DFT results

Calculations on orthorhombic Ti₂Zn₅Ge (Pbam, #55) with r2SCAN yield a V_zz(Ti) of 0.61 ×10²¹ V/m², a η_Q(Ti) of 0.15, a Ti quadrupolar coupling constant C_Q (absolute value) of 3.62 MHz, a frequency of the uppermost Ti NQR line of 0.774 MHz, a V_zz(Ge) of 16.0 ×10²¹ V/m² and a η_Q(Ge) of 0.14. Calculations on trigonal LiCoSe₂ (P3̄m1, #164) with r2SCAN yield a minimum Co–Se interatomic distance of 2.41 angstrom and a minimum Li–Se interatomic distance of 2.71 angstrom. With r2SCAN+rVV10, we obtain for monoclinic Tl₂Sn₃Se₆ (C2/m, #12) a ratio of absorption cross-section to particle volume for a small sphere suspended in water at wavelengths of 400 to 700 nm of 8.6 μm²/μm³ and a ratio of absorption cross-section to particle volume for a small sphere suspended in water at wavelengths of 700 to 1350 nm of 5.2 μm²/μm³. Calculations on monoclinic rubidium dihydrogen phosphate (P2₁/c, #14) with HSE06 yield a computed energy gap of 7.13 eV. Calculations on rhombohedral Cs₂Rb₂BeSb₂ (R3̄m, #166) with r2SCAN+rVV10 yield an electron band mass of 0.36 m_e. Calculations on corkite (PbFe₃(PO₄)(SO₄)(OH)₆) with r2SCAN+U yield a V_zz(Pb) of -16.6 ×10²¹ V/m², a η_Q(Pb) of 0.12, a V_zz(Fe) of 3.16 ×10²¹ V/m², a η_Q(Fe) of 0.20, a V_zz(P) of -2.48 ×10²¹ V/m² and a η_Q(P) of 0.04. With r2SCAN+U, we obtain for monoclinic BaCr(PO₄)₂ (C2/m, #12) a fully spin-polarised energy range at the top of the valence band of 0.43 eV and an absolute difference between majority- and minority-spin CBM energies of 2.32 eV. Calculations on TiTa14Ru (Cmmm) with r2SCAN yield a mean Ti Bader volume of 11.0 Å3, a mean Ta Bader volume of 17.9 Å3 and a mean Ru Bader volume of 21.0 Å3. Calculations on monoclinic NpPuO₆Br₂ (C2/m, #12) with r2SCAN+U yield a magnetic moment of 0.02 μ_B/atom. With r2SCAN+rVV10, we obtain for KAmS2 (R-3m) a mean atomic volume of 26.7 Å³ per atom. Calculations on tetragonal Ca₂Ir (I4/mcm, #140) with r2SCAN yield an electronic density of states N(E_F) with SO coupling of 0.60 per eV per atom and an E_coh with spin-orbit coupling of 3.81 eV atom⁻¹. Calculations on orthorhombic Zr₄CuO₂ (Cmcm, #63) with r2SCAN yield a V_zz(Cu) of 3.02 ×10²¹ V/m², a η_Q(Cu) of 0.39, a Cu quadrupolar coupling constant C_Q (absolute value) of 16.0 MHz, a frequency of the uppermost Cu NQR line of 8.22 MHz, a V_zz(O) of 1.62 ×10²¹ V/m² and a η_Q(O) of 0.63. With r2SCAN, we obtain for orthorhombic CaLaIr₂Al (Imm2, #44) a mean interband ε″ (800–2500 nm) of 29. With r2SCAN, we obtain for monoclinic La₈RhSb₂ (C2/m, #12) a N(E_F) of 0.75 per eV per atom. Calculations on cubic thallium iodide with r2SCAN shifted to the HSE06 gap + spin-orbit coupling yield an α_direct at λ = 589 nm of 0.00 per μm and an ideal solar cell efficiency for a 0.5 μm thick absorber with direct absorption only of 9.1 %. With r2SCAN+rVV10, we obtain for orthorhombic C₆H₆CuN₅ (Pmmn, #59) an E(VB) − E(VB−1) of 0.00 eV. Calculations on tetragonal Sr₂PtGa₄Sn₂ (I4/mmm, #139) with r2SCAN yield a mean Bader effective charge Q_B of Sr of 1.31 e, a mean Bader effective charge Q_B of Pt of -1.12 e, a mean Bader effective charge Q_B of Ga of -0.20 e and a mean Bader effective charge Q_B of Sn of -0.35 e. Calculations on orthorhombic CaYPd₂In₄ (Amm2, #38) with r2SCAN yield a R at λ = 450 nm of 54 %, a R at λ = 550 nm of 53 %, a R at λ = 633 nm of 56 % and a R at λ = 650 nm of 57 %. With r2SCAN, we obtain for tetragonal HfPt₅Ge (P4/mmm, #123) a N(E_F) of 0.12 per eV per atom. With r2SCAN, we obtain for monoclinic Pd₅P₂ (C2/c, #15) an interband ε_2 at 3 eV of 9.7 and an interband ε_2 at 5 eV of 7.3. With r2SCAN, we obtain for HfTi2Sn (P4/mmm) a mean atomic volume of 19.2 Å³ per atom. Calculations on monoclinic PaZrI₄ (Cm, #8) with r2SCAN+rVV10 yield a magnetic moment of 0.00 μ_B/atom. With r2SCAN+rVV10, we obtain for monoclinic MgBi₂ (C2/m, #12) a ratio of absorption cross-section to particle volume for a small sphere suspended in water at wavelengths of 400 to 700 nm of 10 μm²/μm³ and a ratio of absorption cross-section to particle volume for a small sphere suspended in water at wavelengths of 700 to 1350 nm of 3.3 μm²/μm³. Calculations on hexagonal Zr₅Ge₃P (P6₃/mcm, #193) with r2SCAN yield a real dielectric function ε_1(633 nm) of 8.0 and an imaginary relative permittivity (2nk) at 633 nm of 22.